wurtzite AlN, Sr at the Al position, charge 0, spin 1/2, about Cs symmetry, nucleus: N with 4 Al at 1.85 to 1.90 Å, 2.73 Å from the atom with the most spin, mean of 2 alike by PBEsol on HSE06 geometries → a_iso(¹⁴N) 2.17 MHz, nitrogen-14 anisotropic hyperfine parameter (A∥ − a)/2 3.22 MHz, ¹⁴N nuclear quadrupole coupling constant -0.14 MHz, local spin population from Voronoi analysis 0.059 electrons